| Formula | Symmetry | Case | Functional | Remark | Result |
|---|---|---|---|---|---|
| InEt3 adsorbed on bare β-Ga2O3(010) | - | coverage 0.73 per nm², reacted: split into InC4H10 (on O) and C2H5 (on Ga), 1 In-C bond opened | rev-vdW-DF2//r2SCAN+rVV10 | not checked against measurements; the surface is metastable, as it has a lower form; other products may be lower | reactive adsorption energy relative to the gas-phase molecule (negative = exothermic) -3.41 eV |
| 4H-SiC (space group P6₃mc) in which Sb replaces 2.08% of the Si atoms (1.0×10²¹ cm⁻³) | - | neutral impurity under periodic boundary conditions, hexagonal-layer site surrounded by 4 C, site-symmetry group 3m, cell held at the undoped r2SCAN lattice, without spin-orbit coupling | HSE06 on r2SCAN geometries | not checked against measurements; another form is close in energy, and other methods may prefer it | Fermi level relative to the conduction band minimum of the undoped host at the same electron concentration with a jellium background 0.334 eV |
| SiH4 adsorbed on zinc-blende ZnS(110), with one H2S for each top Zn, a third of them split into SH and H | - | coverage 0.82 per nm², intact | r2SCAN+rVV10 | the surface is metastable, as it has a lower form | d_min(Si_ads···S_surf), nonbonded 3.60 Å; largest change in Si-H bond length on adsorption 0.004 Å |
| Al7ScN8 | No. 8 | Ta in an interstitial position (Ta_{i}), alloy with ordered site occupancies | HSE06 | a lower state may be missing; spin-orbit coupling matters here, and is left out; less sure for a partly filled d or f shell; an unsure finite-size correction; the host's gap may be too narrow; this method missed its lab check | (5+/4+) transition level above the valence band 1.45 eV; (5+/4+) transition level below the conduction band 3.93 eV |
| beta-Si3N4 | No. 176 | N vacancy adjacent to a Mg substitutional on Si (VN–MgSi), q = -2, S = 1/2, 3-fold coordinated N site with a mean Si–N distance of 1.73 Å, approximate Cs symmetry | DD-PBE0 on HSE06 geometries | - | total spin-up minus spin-down population of the Mg atoms 0.08 electrons; total spin-up minus spin-down population of the N atoms 0.28 electrons; total spin-up minus spin-down population of the Si atoms 0.64 electrons |
| AlCl3I(ads) → AlCl3(ads) + I(ads) on Al-terminated θ-phase CuAl2(001) | - | - | RPBE//rev-vdW-DF2 | this method puts whole depositions too far uphill | ΔE of reaction with adsorbates at infinite separation -0.28 eV |
| reaction SnF4(AsH3)(g) + e⁻ → SnF3(AsH3)⁺(g) + F(g) + 2e⁻ | - | - | PBE0-D3(BJ)//ωB97X-D3(BJ) | not checked against measurements | thermodynamic threshold (T = 0 K) 12.20 eV |
| electron ionization of gaseous Si2H5 with neutral loss of SiH2 to leave SiH3⁺ and 2 free electrons | - | - | B2GP-PLYP-D3(BJ)//ωB97X-D3(BJ) | not checked against measurements | thermodynamic threshold (T = 0 K) 10.48 eV |
| α-quartz SiO2(0001) after exchange of 3.5 O/nm² for Cl at a Cl:O ratio of 2:1, starting from the bare siloxane termination | - | reaction O(surface) + 2 HCl(g) → 2 Cl(surface) + H2O(g), lateral cell area of 1.44 nm² | rev-vdW-DF2//r2SCAN+rVV10 | not checked against measurements; a rebuilt layer, which a real surface needn't reach | mean reaction energy between zero coverage and this coverage 0.00 eV; coverage-averaged reaction energy, 2.8 nm⁻² → this coverage -0.55 eV |
| gaseous IrF3⁺ | - | doublet, cation of: iridium trifluoride | ωB97X-D3(BJ) | a ground state's spin is unsure | Hirshfeld charge of the iridium atom 1.09 e; Hirshfeld charge on each F atom -0.03 e; spin population (Hirshfeld) of the iridium atom 0.97; Hirshfeld atomic spin population of each F 0.01 |
| clean (001) surface of anatase TiO2 | - | etch step F2(g) → F (on 1 O and 2 Ti) + F (on 1 Ti) (F2 breaking its F-F bond), lateral cell area of 1.28 nm² | RPBE//r2SCAN+rVV10 | not checked against measurements | reaction energy with the separated reactants as the zero of energy -2.69 eV |
| bare Ru(0001) versus amorphous SiO2 with 4.1 OH per nm² | - | initial uptake of tricarbonyl(2,3-dimethylbutadiene)ruthenium after the inhibitor (dimethylamino)trimethylsilane (100 Pa; a full layer wherever it stays), precursor at 10 Pa | transition-state theory on rev-vdW-DF2//r2SCAN+rVV10 (no better than guessing on published processes) | this method missed its lab check on sticking probabilities; first steps on ideal surfaces, not a film's selectivity; one patch of a glass that a learned potential made; the slab has a lower form; this approach missed its lab check on selectivity; uptake on Ru(0001) is rough; uptake on SiO2 is rough | base-10 logarithm of the uptake rate on Ru(0001) relative to SiO2 at 150 °C 29.7; base-10 logarithm of the uptake rate on Ru(0001) relative to SiO2 at 250 °C 24.2 |
| aqueous conversion of [Mg(SO4)(H2O)5] (octahedral, singlet, ligand bound by 1 sulfuryl O) to [Mg(SO4)(H2O)4] (trigonal bipyramidal, singlet, ligand bound by 1 sulfuryl O) | - | balanced by liquid water; ligand, in any protonation state: sulfate | r2SCAN-D4/SMD//B3LYP-D4 with no outer waters | not checked against measurements | standard Gibbs energy difference (products − reactants) at 25 °C 18.6 kJ mol⁻¹ |
| the gas-phase dissociative electron attachment e⁻ + WOCl4(OMe2) → WOCl3(OMe2)⁻ + Cl | - | - | PBE0-D3(BJ)//ωB97X-D3(BJ) | not checked against measurements; a ground state's spin is unsure | thermodynamic threshold (T = 0 K) 1.11 eV |
| single Mo atom on freestanding 1T-HfS2 monolayer with two S vacancies at nearest sites on opposite faces | - | at the site where it adsorbs | r2SCAN+rVV10 | - | QTAIM charge of Mo -0.34 e; Hirshfeld magnetic moment of Mo 1.27 Bohr magnetons; spin moment of the whole cell (N↑ − N↓) 2 Bohr magnetons; nearest-neighbour Mo–S distance 2.41 Å; nearest-neighbour Mo–Hf distance 2.65 Å |
| cubic In2O3 | - | Cr substitutional on In (CrIn), at the In site with 6 O neighbors (average distance 2.18 Å), spin moment 2 μB in the +1 charge state and 3 μB in the 0 charge state, with the +1 charge state in a metastable structure | r2SCAN | the host also self-traps holes; such energies were too low in their lab check | E_abs for hole photoemission to the valence band from q = +1 (vertical) 1.52 eV |